Task: estimate the one-shot HSE06 on r2SCAN+rVV10 orbitals and geometries result for a vacuum-separated Hf<sub>0.5</sub>Zr<sub>0.5</sub>O<sub>2</sub> (101) slab containing 8 cation planes and constructed from the non-centrosymmetric orthorhombic structure (space group Pca2_1) (P ∥ c, alternating Hf/Zr planes, 1 O_ads (peroxo) per face per 37 Å²) (remark: not checked against measurements; it may have no barrier to the lower form; only metastable; the k-mesh can miss a band edge).
Answer: electron affinity (from the bulk band edge, polarization's positive face) 1.32 eV and electron affinity (from the bulk band edge, polarization's negative face) 3.54 eV

Task: estimate the r2SCAN+rVV10 result for a free-standing (112) slab of tetragonal (P42/nmc) HfO<sub>2</sub> with 8 cation layers (planes indexed using lattice constants 3.6, 3.6, 5.2 Å, after adsorption of 2 H<sub>2</sub>O on each face of the 36 Å² cell) (remark: not checked against measurements; it may have no barrier to the lower form; sensitive to the arrangement of H; only metastable; the k-mesh can miss a band edge).
Answer: electron affinity (from the bulk band edge, mean of both faces) 1.78 eV

Q: What does one-shot HSE06 on r2SCAN+rVV10 orbitals and geometries give for the 6-cation-layer rutile (P42/mnm) SnO<sub>2</sub>(100) slab in vacuum (2×1, N-substituted faces, 1 × (2 N in place of 3 O) on each side per 30 Å² cell) (remark: not checked against measurements; the k-mesh can miss a band edge)?
A: The electron affinity (from the bulk band edge, mean of both faces) is 4.95 eV.